Computed values

1. rock-salt ScAs in Fm-3m: r²SCAN smallest principal value of ħω_p 2.60 eV, Ep,mid/Ep,max of the three principal plasma energies 1, solar-weighted absorptance of a planar surface 58 %, visible light transmission (VLT) at 10 nm film thickness 31 %, −ε1/ε2 at 532 nm 0.00, reflectance (532 nm) 42 %
2. NiHfY in Cmcm, wavelength: 633, thickness: 10: r²SCAN+rVV10 smallest principal value of ħω_p 1.24 eV, Ep,mid/Ep,max of the three principal plasma energies 0.90, reflectance (633 nm) 50 %, −ε1/ε2 at 633 nm 0.00, CIE L* 76, red–green coordinate a* -1
3. Cr5SiB2 in I4/mcm, wavelength: 350, thickness: 10: GGA-PBEsol smallest principal value of ħω_p 3.65 eV, Ep,mid/Ep,max of the three principal plasma energies 0.90, reflectance (350 nm) 52 %, −ε1/ε2 at 350 nm 0.06, CIE L* 77, red–green coordinate a* -1
4. Nd3Pr2Se6 in C2/m: r²SCAN smallest principal value of ħω_p 3.64 eV, Ep,mid/Ep,max of the three principal plasma energies 0.86, solar-weighted absorptance of a planar surface 55 %, visible light transmission (VLT) at 10 nm film thickness 89 %, −ε1/ε2 at 633 nm 0.00, reflectance (633 nm) 9 %
5. Ir3Sr4C5 in C2/m: r²SCAN smallest principal value of ħω_p 0.33 eV, Ep,mid/Ep,max of the three principal plasma energies 0.61, solar-weighted absorptance of a planar surface 61 %, visible light transmission (VLT) at 200 nm film thickness 0.00 %, −ε1/ε2 at 555 nm 0.00, reflectance (555 nm) 33 %
6. Mo2S3 in P2_1/m, wavelength: 555, thickness: 200: GGA-PBEsol smallest principal value of ħω_p 1.54 eV, Ep,mid/Ep,max of the three principal plasma energies 0.45, reflectance (555 nm) 45 %, −ε1/ε2 at 555 nm 0.00, CIE L* 73, red–green coordinate a* -3
7. Bi2Ca3O in Cmcm: r²SCAN+rVV10 smallest principal value of ħω_p 0.11 eV, Ep,mid/Ep,max of the three principal plasma energies 0.76, solar-weighted absorptance of a planar surface 46 %, visible light transmission (VLT) at 10 nm film thickness 80 %, −ε1/ε2 at 633 nm 0.00, reflectance (633 nm) 42 %
8. Y4Sb3Te in Pmmm: r²SCAN+rVV10 smallest principal value of ħω_p 3.50 eV, Ep,mid/Ep,max of the three principal plasma energies 0.99, solar-weighted absorptance of a planar surface 63 %, visible light transmission (VLT) at 10 nm film thickness 39 %, −ε1/ε2 at 633 nm 0.00, reflectance (633 nm) 34 %